First-principles data

Within harmonic transition-state theory on r2SCAN+rVV10//rev-vdW-DF2, the reaction HCOOH* → HCOO* + H* on Mo(110) precovered with 1.7 C6H6 per nm² (1.75 nm² cell) (remark: the same calculation in rev-vdW-DF2 missed its lab check on clean surfaces' barriers; any barrier to entering the layer is left out) is found to have a decadic logarithm of the reactive sticking coefficient at 300 °C in the absence of blocking by the layer of 0.0.
Within harmonic transition-state theory on r2SCAN+rVV10//rev-vdW-DF2, Ru(acac)2(CO)2* → Ru(acac)(CO)2* + acac* on Ru(0001)/CO (5.7 CO per nm²) (1.59 nm² cell, acac: acetylacetonate) (remark: the same calculation in rev-vdW-DF2 missed its lab check on clean surfaces' barriers; a lower path may have been missed; any barrier to entering the layer is left out; DFT didn't follow the whole path; may be too fast, as any rise to the separated fragments isn't counted) is found to have a decadic logarithm of the reactive sticking coefficient at 300 °C in the absence of blocking by the layer of 0.0.